First-principles data

α-cristobalite SiO2(101) with 4.9 single silanols per nm², reaction O-Cu(dmap)* + N2H4 → O-Cu(NHNH2)* + Hdmap (co-reactant's ligand exchange; following O-H* + Cu(dmap)2 → O-Cu(dmap)* + Hdmap; the grafted Cu is bonded to one O and one OH of the surface; dmap = 1-dimethylamino-2-propoxo), 1.63 nm² cell; r2SCAN+rVV10 (remark: the reference surface relaxed to a lower form); length of the newly formed Cu-N bond in the product 1.80 angstrom